{"compound": "hexagonal TaPbSe₂", "space_group": "P-6m2, no. 187", "system": "uniaxial strain ε = -1% along [11-20]", "method": "LDA", "avg. transverse strain ε_T [%]": 0.216}
{"compound": "hexagonal ordered In₀.₅Ga₀.₅S", "space_group": "P-6m2, no. 187", "system": "uniaxial strain ε = -2.25% along [1-100]", "method": "PBE+D3(BJ)", "avg. transverse strain ε_T [%]": 0.560}
{"compound": "beta-Sn3N4", "space_group": "P63/m", "system": "+2% uniaxial strain along [0001]", "method": "PBEsol", "avg. transverse strain ε_T [%]": -0.568}
{"compound": "alpha-molybdenum monoboride", "system": "uniaxial strain ε = +1% along [110]", "method": "PBEsol", "avg. transverse strain ε_T [%]": -0.207}